DFT results

SnZn2Au8 (C2/m) was studied in PBEsol, where its unit-cell parameter a equals 14.67 Å, its b equals 4.000 Å, its cell length c equals 6.655 Å, its calculated density equals 16.19 g/cm3, its ⟨dNN⟩ equals 2.713 Å and its cell angle beta (conventional cell) equals 106.5 deg.
Within r2SCAN, Cd substituting for Al in MnAl12 (Im-3) (1 in 24) is found to have a unit-cell parameter a of 7.454 Å, a mean distance between the dopant and its 11 nearest neighbours of 2.833 Å and an atomic volume change ΔΩ/Ω0 of 1.438 %.
Sn3Fe2V (Cmmm) was studied in r2SCAN, where its unit-cell parameter a equals 5.309 Å, its b equals 9.664 Å, its cell length c equals 4.489 Å, its calculated density equals 7.480 g/cm3, its ⟨dNN⟩ equals 2.683 Å and its average nearest-neighbor distance around Sn (CN = 6) equals 2.735 Å.
A cesium dopant on a barium site (CsBa) in BiPtBa (P-6m2) (1 in 8) was studied in r2SCAN, where its unit-cell parameter a equals 4.715 Å, its cell length c equals 4.964 Å, its mean distance between the dopant and its 12 nearest neighbours equals 3.792 Å and its atomic volume change ΔΩ/Ω0 equals 1.568 %.